Computed values

Ti3Si (space group I4/mmm, No. 139), in the unit cell of Ti3Ge; PET-OMat-S (machine-learned potential) (remark: without LO-TO splitting); highest-frequency Γ mode without LO–TO splitting: 295 cm-1